DFT results

r2SCAN run on a Si dangling bond (backed by three O) with added CH3 near the interface of SiO2 on the polar faces of 4H-SiC, 4.6 Å into the amorphous SiO2 from interface 1, the Si face, (0001), of 4H-SiC against SiO2 (remark: one site in one model; shallow levels aren't counted; a lower structure may be missing) finished: thermodynamically stable charge state over the entire 4H-SiC band gap = 0.00 e